Computed values

formula & symmetry & method & calculated electronic band gap [eV] \\
\hline
trigonal AgAu2Cu9 & P-3m1, #164 & GGA-PBEsol & 0.00 \\
tetragonal Ti2GeAsTe2 & P-4m2, #115 & HSE06+D3(BJ) & 0.00 \\
cubic SrMgAlNbO6 & F-43m, #216 & evGW0@r2SCAN & 3.62 \\
monoclinic NaHgTe & C2/m, #12 & HSE & 1.61 \\